Simulation summary

| formula | symmetry | case | method | remark | result |
|---|---|---|---|---|---|
| rhombohedral ZrTi3CrC5 | R3m | Zr(Cr)^{0} defect, 40-atom supercell | DFT-r2SCAN | - | density of states within about 0.4 eV of the Fermi level 0.228 states/eV per atom; spin polarisation near the Fermi level 35.24 %; net spin moment of the cell 4.672 μB; largest spin moment on one atom 1.827 μB |
| orthorhombic Fe3Co3Ni2 | Fmmm | - | DFT-r2SCAN | - | density of states within about 0.4 eV of the Fermi level 0.727 states/eV per atom; spin polarisation near the Fermi level -68.51 %; largest spin moment on one atom 3.039 μB |
| cubic Ca6Sn2NS | Fm-3m | In(Sn) defect, on 1 of 8 sublattice sites | MS-B86bl | - | density of states within about 0.4 eV of the Fermi level 0.466 states/eV per atom |
| cubic Pt7Sn | Fm-3m | Ni(Pt) defect (next to 12 Pt), on 1 of 28 sublattice sites | DFT-PBEsol | - | density of states within about 0.4 eV of the Fermi level 1.011 states/eV per atom; spin polarisation near the Fermi level -5.80 %; largest spin moment on one atom 0.764 μB |
| trigonal YZr2N3 | P-3m1 | Sn(Zr) defect, on 1 of 8 sublattice sites | DFT-PBEsol | - | density of states within about 0.4 eV of the Fermi level 0.310 states/eV per atom |
| monoclinic Pd5Cu7 | C2/m | Pt(Pd) defect (next to 10 Cu and 2 Pd), x_Pt = 10% | DFT-HSE06 | - | density of states within about 0.4 eV of the Fermi level 0.252 states/eV per atom |
| MoNi3 | P63/mmc | neutral Mo vacancy, 24-atom cell | DFT-r2SCAN | - | density of states within about 0.4 eV of the Fermi level 0.820 states/eV per atom |
| Hf2TaSe6 | R-3 | - | MS-B86bl | - | density of states within about 0.4 eV of the Fermi level 0.378 states/eV per atom |
| tetragonal Pt2CuGa | P4/mmm | Au(Pt) defect, x_Au = 12.5% | DFT-r2SCAN | - | density of states within about 0.4 eV of the Fermi level 0.202 states/eV per atom |
| hexagonal BaRh3Ge2 | P6/mmm | Y(Ba) defect, on 1 of 6 sublattice sites | HISS | - | density of states within about 0.4 eV of the Fermi level 0.243 states/eV per atom |
| hcp Ru | - | substitutional vanadium atom, x_V = 2.78% | DFT-PBEsol | - | density of states within about 0.4 eV of the Fermi level 0.809 states/eV per atom |
| Ti5Nb4 | Fmmm | - | DFT-r2SCAN | - | density of states within about 0.4 eV of the Fermi level 1.585 states/eV per atom |
| PbO2 | Pnma | Cd substituting for Pb, 25% Cd | DFT (LDA) | - | density of states within about 0.4 eV of the Fermi level 0.820 states/eV per atom |
| orthorhombic TaMoS4 | Pmma | - | optPBE-vdW | - | density of states within about 0.4 eV of the Fermi level 0.498 states/eV per atom |
| Hf3Co2Zn3 | P31m | - | DFT-PBEsol | - | density of states within about 0.4 eV of the Fermi level 0.672 states/eV per atom |
| B20 NiSi | P213 | Be(Si) defect, x_Be = 6.25% | DFT-PBEsol | - | density of states within about 0.4 eV of the Fermi level 0.319 states/eV per atom |
| orthorhombic Fe3Ga2Si4 | Cmcm | - | DFT-PBEsol | - | density of states within about 0.4 eV of the Fermi level 0.346 states/eV per atom |
| C15 NpNi2 | - | Fe(Ni) defect, x_Fe = 25% | LDA+SOC | doubtful: the run may have ended in a false, metastable or unconverged electronic or spin state | density of states within about 0.4 eV of the Fermi level 2.400 states/eV per atom; net spin moment of the cell 0.001 μB; largest spin moment on one atom 0.012 μB |
| hexagonal Ti3C2Si | P63/mmc | Hf(Ti) defect (3-fold site), on 1 of 24 sublattice sites | rev-vdW-DF2 | - | density of states within about 0.4 eV of the Fermi level 0.309 states/eV per atom |
| L12 Fe3Ge | - | Be(Ge) defect, on 1 of 8 sublattice sites | N12 | - | density of states within about 0.4 eV of the Fermi level 0.857 states/eV per atom; spin polarisation near the Fermi level -48.10 %; net spin moment of the cell 51.13 μB; largest spin moment on one atom 2.173 μB |
| tetragonal YRhAu2 | P4/mmm | B(i)^{0} defect, 32-atom supercell | DFT-r2SCAN | doubtful | density of states within about 0.4 eV of the Fermi level 0.332 states/eV per atom |
| tetragonal MgRh2NiN | P4/mmm | - | r2SCAN+rVV10 | - | density of states within about 0.4 eV of the Fermi level 0.686 states/eV per atom |
| Sr2N2I | C2/c | - | DFT-HSE06 | - | density of states within about 0.4 eV of the Fermi level 0.172 states/eV per atom |
| tetragonal Cu5ZnO8 | I-4m2 | - | DFT (LDA) | doubtful: the run may have ended in a false, metastable or unconverged electronic or spin state | density of states within about 0.4 eV of the Fermi level 1.014 states/eV per atom; largest spin moment on one atom 0.001 μB |